First-principles data

formula; symmetry; system; method; result
Zr4N4At3Br; Fmm2, orthorhombic; -; r²SCAN+D3(BJ); "density 6.338 g/cm³; mean distance to the nearest neighbour 2.423 Å; lattice constant a 7.492 Å; lattice constant b 8.202 Å; lattice constant c 19.29 Å; mean distance from the Zr site to its 4 nearest neighbours 2.154 Å"
CdZnSeTe; I212121; at 8 GPa; optB88-vdW; calculated smallest direct gap 0.888 eV
ordered Cs0.5K0.5AsO2; C2, monoclinic; -; TASK; mean electron effective mass 1.42 electron masses
LiCsTe; P-6m2, hexagonal; -; PBEsol+D3(BJ); "elastic constant C33 36.92 GPa; elastic constant C44 14.29 GPa; Poisson's ratio (Hill average) 0.240; longitudinal speed of sound in a polycrystal 3.044 km/s; transverse speed of sound in a polycrystal 1.779 km/s; elastic Debye temperature 181.4 K"